First-principles data

YCuSi (space group P4/nmm), neutral Cu vacancy, 24-atom cell; r2SCAN; mean outward displacement of first-shell atoms from the defect site: 0.012 Å; maximum atomic displacement in the host lattice: 0.134 Å
YSc2In3N6 (space group P4/mmm), neutral In vacancy (site 2 of 2), 48-atom cell; r2SCAN; mean outward displacement of first-shell atoms from the defect site: 0.120 Å; maximum atomic displacement in the host lattice: 0.159 Å
β-CoSO4, neutral cobalt antisite on the sulfur site, 48-atom supercell; r2SCAN (remark: not the ground state); mean outward displacement of first-shell atoms from the defect site: 0.231 Å; maximum atomic displacement in the host lattice: 0.381 Å
MoNi7 (space group No. 187), neutral nickel vacancy (site 1 of 3), 24-atom supercell; r2SCAN; mean outward displacement of first-shell atoms from the defect site: -0.018 Å; maximum atomic displacement in the host lattice: 0.026 Å
V2Al3 (space group No. 12), neutral aluminum vacancy (14-fold site), 30-atom supercell; r2SCAN; mean outward displacement of first-shell atoms from the defect site: -0.024 Å; maximum atomic displacement in the host lattice: 0.293 Å
Al5P2Sb3 (space group I-4m2), neutral Al-on-Sb antisite (site 2 of 2), 50-atom cell; r2SCAN; mean outward displacement of first-shell atoms from the defect site: -0.039 Å; maximum atomic displacement in the host lattice: 0.141 Å
Ba2RhIr3Sn4 (space group No. 115), neutral rhodium antisite on the tin site (site 1 of 3), 30-atom supercell; r2SCAN; mean outward displacement of first-shell atoms from the defect site: -0.045 Å; maximum atomic displacement in the host lattice: 0.057 Å
SrPuO4 (space group No. 166), neutral oxygen vacancy (10-fold site), 24-atom supercell; PBEsol; mean outward displacement of first-shell atoms from the defect site: -0.126 Å; maximum atomic displacement in the host lattice: 0.519 Å